HSE06 ΔSCF on r²SCAN geometries gives a Zn atom (with a share of the trapped electrons; neighbours O at 1.91 and 1.97 Å; nearest metal In at 2.63 Å; 1.79 Å from the defect) at an O vacancy (charge 0; the missing O was bonded to 1 In and 3 Zn; nearest metals Zn at 1.8 Å, In at 1.9 Å, Zn at 2.3 Å and Zn at 2.7 Å) in low-density a-InGaZnO4 model with ρ = 5.24 g·cm⁻³ (remark: not checked against measurements; a learned potential made the glass) a core-level Zn 2p binding-energy shift (relative to its element's mean in the defect-free film) of 0.41 eV.
LAK ΔSCF on r²SCAN geometries gives a Zn atom (neighbours O at 1.92, 1.96, 2.00 and 2.27 Å; nearest metal Zn at 2.83 Å) in amorphous InGaZnO_x (In/Ga/Zn molar ratio 1/3/6) (defect-free quenched configuration #1) (remark: not checked against measurements; a learned potential made the glass) a core-level Zn 2p binding-energy shift (relative to its element's mean in the defect-free film) of 0.63 eV.
r²SCAN ΔSCF gives a Zn atom (neighbours O at 2.01, 2.04, 2.05, 2.19 and 2.33 Å; nearest metal Zn at 2.93 Å; 2.93 Å from the defect) at interstitial H (charge +1; as a hydroxyl; nearest metals Ga at 2.4 Å, Zn at 2.5 Å, Zn at 2.8 Å, Zn at 2.9 Å and Zn at 2.9 Å) in amorphous In-Ga-Zn oxide (In:Ga:Zn = 1:3:2) (remark: not checked against measurements; a learned potential made the glass; without the cell's charged background, about 0.2 eV higher per unit of positive charge) a core-level Zn 2p binding-energy shift (relative to its element's mean in the defect-free film) of 0.50 eV.
HSE06 ΔSCF on r²SCAN geometries gives a Zn atom (with a share of the trapped electrons; neighbours O at 1.95, 2.04 and 2.11 Å; nearest metal Zn at 2.48 Å; 1.89 Å from the defect) at an O vacancy holding one H (charge -1; as H on metal; the missing O was bonded to 1 In and 3 Zn; nearest metals Zn at 1.9 Å, Zn at 2.0 Å, Zn at 2.1 Å, In at 2.1 Å and Zn at 3.0 Å) in amorphous indium-zinc oxide (1:3 In:Zn) (remark: not checked against measurements; a learned potential made the glass; it may ionize in a larger cell; metals trap two of the electrons, and in HSE06 such forms are almost never as stable as charge +1; without the cell's charged background, about 0.2 eV higher per unit of positive charge) a core-level Zn 2p binding-energy shift (relative to its element's mean in the defect-free film) of -0.10 eV.